First-principles data

| crystal | symmetry | system | theory | result |
|---|---|---|---|---|
| ZrCrN2 | R-3m | - | WC | magnetic moment per atom 0.50 μ_B/atom |
| InSbTe3 | Cm | at 0.5 GPa | LAK | computed energy gap 0.23 eV |
| CNbTa | P3m1, No. 156 | - | PET-OMAD-S (machine-learned potential) | lowest q = 0 optical phonon frequency ν_opt (minus sign if imaginary) 140.9 cm^-1 |
| AuCoLa2Sb4 | P-4m2, No. 115 | - | DFT-LDA | E_f -0.68 eV/atom |